MgYPt2 [Fm-3m], (110) surface, 4.7 Å film by r2SCAN => surface energy γ 1.04 J m-2
ScWO4 [Cmmm], (010) surface, 6.9 Å film by PBEsol => surface energy γ 0.63 J m-2
hexagonal Ga3Mg2Pd [P6_3/mmc, #194], (10-10) slab, t_film = 13.6 Å by PET-OMat-S (machine-learned potential) => surface energy γ 0.53 J m-2
tetragonal AlAu8 [I4/mmm, #139], (101) slab, t_film = 10.8 Å by EAM (force field) => surface energy γ 1.10 J m-2
tetragonal Au5MgSr [I-4m2, #119], (100) slab, t_film = 14.3 Å by mBEEF (remark: doubtful: it includes the strain energy of another functional's geometry) => surface energy γ 0.81 J m-2
Au3Ge2 [P-1], (100) surface, 9.8 Å film by r2SCAN (remark: doubtful: it includes the strain energy of another functional's geometry) => surface energy γ 0.66 J m-2
V2Mo2C3 [C2/m], (001) surface, 10.2 Å film by r2SCAN => surface energy γ 2.38 J m-2
CoPt2 [Cmcm], (001) surface, 9.5 Å film by r2SCAN (remark: doubtful: it includes the strain energy of another functional's geometry) => surface energy γ 2.12 J m-2
rhombohedral AlLa2Pd6 [R-3m, #166], (10-11) slab, t_film = 9.6 Å by PBEsol => surface energy γ 1.26 J m-2
orthorhombic Al2NP [Pmc2_1, #26], (110) slab, t_film = 15.1 Å by r2SCAN+D3(BJ)-ATM => surface energy γ 1.08 J m-2
trigonal Co4Pd [P-3m1, #164], (10-11) slab, t_film = 8.8 Å by MEAM (force field) => surface energy γ 2.06 J m-2
tetragonal AgCu2Pt [I4/mmm, #139], (100) slab, t_film = 6.0 Å by MACE-MPA-0 (machine-learned potential) => surface energy γ 1.21 J m-2
trigonal AgCu2 [P-3m1, #164], (11-20) slab, t_film = 6.7 Å by PBEsol => surface energy γ 1.40 J m-2
cubic AsAuBi [P2_13, #198], (001) slab, t_film = 9.8 Å by r2SCAN+rVV10 => surface energy γ 0.58 J m-2
tetragonal AgInTiZn [P4mm, #99], (110) slab, t_film = 4.2 Å by PET-MAD-S 1.6 (machine-learned potential) => surface energy γ 1.19 J m-2
NaReO4 [I41/a], (001) surface, 11.5 Å film by PBEsol => surface energy γ 0.19 J m-2